DFT results

When the (11-20) surface of trigonal MgHg2STe2 (No. 156) (slab thickness = 4.5 Å) is calculated with DFT-PBEsol, the EA is 3.78 eV.

When the (100) surface of α-CdSO4 (Pmn21) (13.2 Å film) is calculated with DFT-HSE06, the calculated minimum vertical band gap is 4.948 eV.

When the (100) surface of monoclinic MnCoGe2 (No. 12) (slab thickness = 5.5 Å) is calculated with DFT (LDA) (remark: doubtful: it includes the strain energy of another functional's geometry), the γ_surf is 2.27 J m⁻².

When a neutral In antisite on the Cu site (InCu) in trigonal ScCu2InO4 (No. 164) (32-atom simulation cell, with respect to the elemental phases) is calculated with RPBE (remark: doubtful: it includes the strain energy of another functional's geometry), the formation energy is 1.19 eV.